{"formula": "lone Sc atom on a substrate-free pristine 1T-HfS2 single layer", "case": "where it lands", "xc": "r2SCAN+rVV10", "q_Bader(Sc) [e]": 1.61, "shortest Sc–S interatomic distance [Å]": 2.39, "shortest Sc–Hf interatomic distance [Å]": 3.38}